Simulation summary

Sn2SSe3 (P3m1), P substituting for S, 1 in 4 | PBE+D3(BJ) | cell length a: 3.839 Å | c: 11.30 Å | avg. dopant–NN distance (3 neighbors): 2.642 Å | per-atom volume change ΔV/V0: -2.887 %
alpha-ZrSi (Pnma) | r²SCAN | density of states N(E) averaged over approximately EF ± 0.2 eV: 0.230 states/eV per atom
GaAlNP (R3m), neutral P vacancy, 28-atom cell, from the pure elements | GGA-PBEsol (remark: doubtful: it includes the strain energy of another functional's geometry) | defect formation enthalpy ΔHf: 1.80 eV
Ta2VC3 (Immm) | r²SCAN | lowest optical phonon frequency at Γ (imaginary shown as negative): 131.6 1/cm
CaBe2Ge2 (No. 67), Pb_Ge (4-fold site), 1 in 12 | GGA-PBE | substitution energy: 1.41 eV
Li2NbBiO6 (R3), Zr substituting for Bi, 1 in 4 | r²SCAN | max. atomic spin moment ms: 0.129 μB
ordered Ni2Ge0.5Si0.5 (No. 31), neutral Ge_Si, 24-atom cell | GGA-PBEsol | density of states N(E) averaged over approximately EF ± 0.4 eV: 0.441 states/eV per atom
GeSiCSn (P63mc), neutral Sn-on-Si antisite, 32-atom cell | MS2 | density of states N(E) averaged over approximately EF ± 0.4 eV: 0.073 states/eV per atom
(11-20) h-scandium(III) nitride surface, 5.5 Å film | GGA-PBEsol | surface energy per unit area: 1.56 J/m^2
(100) NbWMoSi6 surface (No. 42), 4.6 Å film | GGA-PBEsol | surface energy per unit area: 2.31 J/m^2
Ti (titanium) (No. 225), (110) face, 7.2 Å film | GGA-PBEsol | surface energy per unit area: 2.09 J/m^2; vs experiment: Ti (phase not stated): mean surface energy 1.7 J/m² (high temperature, printed temperature unit doubtful)
ordered TiSi0.75Ge0.25 (No. 10), neutral Ge_Si (next to 2 Ge, 2 Si and 8 Ti), 32-atom cell, from the pure elements | rev-vdW-DF2 (remark: doubtful: it includes the strain energy of another functional's geometry) | defect formation enthalpy ΔHf: 0.15 eV